First-principles data

Within DFT (PBE), Ga3P2As (P3m1) is found to have a volume of 21.8 Å³/atom.
Within r2SCAN+D3(BJ), InGa2SbBi2 (P3m1) (ε_biax = +1.5% in the (0001) plane, all other strains zero) is found to have a density of states within about 0.2 eV of the Fermi level of 0.054 states/eV per atom, an energy relative to the unstrained cell of 4.672 meV/atom and a mean in-plane stress, positive in tension of 1.521 GPa.
LaBi2FeO6 (R3) was studied in DFT (LDA), where its largest spin moment on one atom equals 3.848 μB.
Within PBE+D3(BJ), Ga3B3N5As (P3m1) (biaxially strained by -2.4% in the (0001) plane) (remark: doubtful) is found to have a density of states within about 0.4 eV of the Fermi level of 0.116 states/eV per atom.
TiAg (P4/nmm) was studied in DFT (LDA), where its density of states within about 0.2 eV of the Fermi level equals 0.542 states/eV per atom and its mean Fermi velocity equals 4.319 10⁵ m/s.
NbWMoS6 (Cm) (biaxially strained by +1% in the (100) plane) was studied in GFN1-xTB (tight binding), where its volume equals 16.8 Å³/atom.
Pb4SiIBr3 (P-43m) (using the Ca4SiIBr3 cell parameters) was studied in DFT (PBE) (remark: doubtful), where its density of states within about 0.2 eV of the Fermi level equals 0.349 states/eV per atom.
Within rev-vdW-DF2, AsTe (Fm-3m) (biaxially strained by +0.5% in the (001) plane) is found to have a calculated band gap of 0.00 eV.
SnGeSi2O8 (R3m) was studied in DFT (PBEsol) (remark: doubtful: it includes the strain energy of another functional's geometry), where its formation energy equals -2.02 eV/atom.
Within HSE06@PBE, Zn4S3Se (Pm) is found to have a calculated band gap of 2.98 eV.
Within PBE0@PBE, Hf2SnSiO8 (I-4m2) (+1% biaxial strain in the (001) plane) is found to have a calculated smallest direct gap of 6.094 eV.
Within PET-MAD-S 1.6 (machine-learned potential), SnTe2 (Fd-3m) (biaxially strained by +1.5% in the (001) plane) is found to have a volume of 34.1 Å³/atom.